LiNbPt2 (space group P4/mmm) | DFT (r2SCAN) (remark: doubtful) | mean Fermi velocity 5.665 10⁵ m/s